First-principles data

## SiO₂/Si₃N₄ interface, Si atom (bonded to 3 O at 1.65 to 1.68 Å and 1 Si at 2.38 Å; 1.3 Å from the defect's centre; 1.5 Å into the amorphous SiO2 from the interface) at an O vacancy (charge -1; spin moment 1 μB; 0.4 Å into the amorphous SiO2 from the interface) in a stack
PBEsol ΔSCF on HSE06 geometries results
remark: atoms' shifts narrowly missed their lab check; one small model of the interface; the carrier is trapped on other atoms nearby; the frozen core made Si's shifts 12% too large in test molecules
initial-state part of the Si 2p shift (relative to the same atom without the defect): -0.84 eV
final-state (screening) part of the Si 2p shift (relative to the same atom without the defect): -0.62 eV